Computed values

At the at 2090 nm, r2SCAN carried to HSE06's gap by Miller's rule level, SrCa3Sb4S8F4 (P1, #1) (wavelength: 2090) shows a largest effective NLO coefficient among phase-matching directions at 2090 nm of 31.31 pm/V, a phase-matched figure of merit d_eff²/n³ at 2090 nm of 45.11 pm²/V², a powder SHG coefficient at 2090 nm of 46.75 pm/V and a largest nonlinear optical coefficient d at 2090 nm with all waves polarised in the same direction of 111.21 pm/V.
At the at 2090 nm, r2SCAN carried to HSE06's gap by Miller's rule level, InPSe2S2 (P1, #1) (wavelength: 2090) shows a largest effective NLO coefficient among phase-matching directions at 2090 nm of 25.13 pm/V, a phase-matched figure of merit d_eff²/n³ at 2090 nm of 50.32 pm²/V², a powder SHG coefficient at 2090 nm of 32.57 pm/V and a largest nonlinear optical coefficient d at 2090 nm with all waves polarised in the same direction of 63.99 pm/V.